wurtzite GaN [P63mc], O on N's site, charge +1 by r²SCAN => distance from O to Ga (the 3 nearest Ga) 2.03 Å, stretching force constant between O and Ga (the 3 nearest Ga) 2.5 eV/Å², distance from O to Ga (the 4th nearest Ga) 2.05 Å, stretching force constant between O and Ga (the 4th nearest Ga) 2.3 eV/Å²